Simulation summary

formula	space group	system	method	result	observed
CdVO3	Cmcm, #63	temperature: 300	Boltzmann equation in r2SCAN+U	mean width of the phonons, as a share of their frequency, in r2SCAN+U at 300 K 5.5 %; share of the lattice thermal conductivity that is tunnelling between modes at 300 K by the Boltzmann equation in r2SCAN+U 8.79 %	-
Mg3NiO4	Pm-3m, #221	temperature: 300, grain: 20	r2SCAN+U	share of the heat-carrying phonons' scattering that is by four-phonon collisions at 300 K by the Boltzmann equation in r2SCAN+U 6.1 %; free path beyond which half of the heat is carried at 300 K by the Boltzmann equation in r2SCAN+U 204.5 nm	-
CoFe2Te3	Pmmn, #59	-	r2SCAN	magnetic moment 0.0 μB/atom	-
Cu2B2Se3S	C2, #5	-	DD-r2SCANH with spin-orbit coupling	excess of the least direct gap over the band gap by DD-r2SCANH 0.00 eV	-
Ta3SeS8	P21/m, #11	(001) facet	r2SCAN+rVV10	work function 4.9 eV	-
YNbB4	Pbam, #55	(010) facet	r2SCAN	work function 4.3 eV	-
ordered Ta1.5Nb1.5Ga	R32, #155	-	r2SCAN	computed band gap 0.0 eV	-
orthorhombic LaMnO3	-	-	HSE06	computed band gap 2.7 eV	band gap = 1.1 eV (approximate, p-type)
YCBr	C2/m	-	r2SCAN+D4	computed band gap 0.0 eV	band gap = 0 eV (a metal, no gap)
Ca2PO3N	Pnma, #62	-	HSE06	computed least direct gap 5.48 eV	-
Si2ON2	Imm2	(100) surface	r2SCAN	ionization potential 6.7 eV	-
inverse spinel NiGa2O4	Imma, #74	(001) facet	r2SCAN+U	surface energy 1.6 J/m2	-
BC2P	I-42d, #122	(112) facet	r2SCAN	surface energy 2.8 J/m2	-
In2GeAs	P-4m2, #115	-	r2SCAN	magnetic moment 0.0 μB/atom	-
Ba7Ca2Mn5O20	R-3m, #166	-	r2SCAN+U	bulk modulus 102 GPa	-
CsNaY3(O2)F9	Ama2, #40	(001) facet	r2SCAN+rVV10	surface energy 0.7 J/m2	-